First-principles data

According to PBEsol, a (010)-oriented surface of orthorhombic GeSiO4 (Cmmm, no. 65) (9.2 Å slab) has a VBM depth below vacuum of 7.56 eV.
At the r2SCAN+D4 level, the (11-20) surface of CuPt-ordered InGaAs2 (R3m) (8.3 Å film) shows a VBM depth below vacuum of 5.19 eV.
According to PBE, a freestanding sheet of monoclinic PtP2SnSe6 (C2, no. 5) (1 ML) has a VBM depth below vacuum of 5.15 eV.
According to HSE06@PBE, a (11-20)-oriented surface of trigonal In2PAs (P3m1, no. 156) (6.3 Å slab) has a VBM depth below vacuum of 5.70 eV.
At the LDA level, a freestanding sheet of Sn8TeS3Se4 shows a VBM depth below vacuum of 4.29 eV.
At the PBEsol level, a (010)-oriented surface of orthorhombic GaSbP2 (Ima2, no. 46) (9.6 Å slab) shows a VBM depth below vacuum of 4.56 eV.
At the AM05 level, the (110) surface of chalcopyrite AgGaSe2 (I-42d) (4.3 Å film) shows a VBM depth below vacuum of 5.96 eV.
According to PBE+D3(BJ), a sheet of Ga2SeS (Cm) (4 layers) (remark: doubtful) has a VBM depth below vacuum of 5.09 eV.
According to PBE+D3(BJ), a (11-20)-oriented surface of rhombohedral ZnHgTe2 (R3m, no. 160) (6.8 Å slab) has a VBM depth below vacuum of 5.09 eV.
At the r2SCAN level, a freestanding sheet of monoclinic SnSSe (P2_1/m, no. 11) (1 ML) shows a VBM depth below vacuum of 6.48 eV.
At the HSE06@PBE level, a sheet of orthorhombic SiP2 (Pbam) (1 layer) shows a VBM depth below vacuum of 6.06 eV.
At the PBE level, a (10-10)-oriented surface of trigonal Pb6S5Se (P-3m1, no. 164) (7.4 Å slab) shows a VBM depth below vacuum of 5.10 eV.
According to HSE06@PBE, a (11-20)-oriented surface of trigonal MgZn3S2Se2 (P3m1, no. 156) (9.8 Å slab) has a VBM depth below vacuum of 6.53 eV.
At the PBEsol level, a (0001) film of SiO2 (about 7 Å thick) shows a VBM depth below vacuum of 8.53 eV.
According to PBE+D3(BJ), a sheet of Ga2TeSe (R3m) (1 layer) (remark: doubtful) has a VBM depth below vacuum of 5.05 eV.
At the PBE+D4 level, a (100)-oriented surface of tetragonal Ga4AlAs5 (I-4, no. 82) (18.0 Å slab) shows a VBM depth below vacuum of 4.94 eV.